First-principles data

crystal  functional  remark  interlayer mass-transport rate per path, hopping mechanism, downward, at 25 °C [s⁻¹]  interlayer mass-transport rate per path, hopping mechanism, downward, at 100 °C [s⁻¹]  interlayer mass-transport rate per path, hopping mechanism, downward, at 250 °C [s⁻¹]  interlayer mass-transport rate per path, hopping mechanism, downward, at 400 °C [s⁻¹]
single Cr adatom at an A step (with a square microfacet) of Pd(111)  transition-state theory on RPBE with PBEsol's prefactor  the same calculation in r2SCAN+rVV10 missed its lab check on barriers; the slab's magnetism may be an artefact  3500  210000  2.2e+07  2.9e+08
a single Ti adatom at a close-packed step of Ta(110)  transition-state theory on RPBE with PBEsol's prefactor  the same calculation in r2SCAN+rVV10 missed its lab check on barriers; functionals disagree on its spin  2.9e-10  7.8e-06  0.88  560